Calculated properties

Crystal & Symmetry & System & Theory & Remark & Result \\
\hline
CaCu2AlS4 & I-42m & - & GGA-PBEsol & - & lowest ω_opt(Γ) (< 0 if imaginary) 37.38 cm^-1 \\
Ta2WO8 & Cm & - & HSE & - & lowest ω_opt(Γ) (< 0 if imaginary) -213.8 cm^-1 \\
InGaAlSb3 & Imm2 & - & GGA-PBEsol & - & lowest ω_opt(Γ) (< 0 if imaginary) 41.85 cm^-1; directionally averaged lattice thermal conductivity κ_L at 300 K 12.43 W m-1 K-1; average κ_L at 300 K (isotopically pure) 12.54 W m-1 K-1 \\
TaV2C & Cmcm & - & SevenNet-l3i5 (machine-learned potential) & - & lowest ω_opt(Γ) (< 0 if imaginary) 85.02 cm^-1 \\
La3GaO6 & Cmc21 & pressurized to 12 GPa & GGA-PBEsol & - & lowest ω_opt(Γ) (< 0 if imaginary) 63.99 cm^-1; ε_∞ (isotropic average) 4.484; static refractive index n(0) averaged over directions 2.118 \\
Y2C3N6 & C2/m & +2.4% biaxial strain in (001), no Poisson relaxation & GGA-PBEsol & - & lowest ω_opt(Γ) (< 0 if imaginary) 103.7 cm^-1; ε_∞ (isotropic average) 4.531; static refractive index n(0) averaged over directions 2.129 \\
CaInVF6 & P312 & -1.5% uniaxial strain along [0001] & r²SCAN & - & lowest ω_opt(Γ) (< 0 if imaginary) 48.43 cm^-1 \\
SrCa3Te2S2 & Cmmm & +1.5% biaxial strain in the (001) plane, other dimensions held & GGA-PBEsol & - & lowest ω_opt(Γ) (< 0 if imaginary) -54.35 cm^-1; ε_∞ (isotropic average) 5.879; static refractive index n(0) averaged over directions 2.425 \\
NiZrO3 & R-3 & - & r²SCAN & - & lowest ω_opt(Γ) (< 0 if imaginary) 169.1 cm^-1 \\
S & P3221 & - & DFT-LDA & doubtful: it relaxed to a cell whose proportions differ from the given one's by over 8% & lowest ω_opt(Γ) (< 0 if imaginary) 23.22 cm^-1 \\
K2Li4BiSb & Pmm2 & - & PET-MAD-S 1.6 (machine-learned potential) & - & lowest ω_opt(Γ) (< 0 if imaginary) 68.27 cm^-1 \\
Ta3Hg & Pm-3n & - & r²SCAN & - & lowest ω_opt(Γ) (< 0 if imaginary) 61.18 cm^-1 \\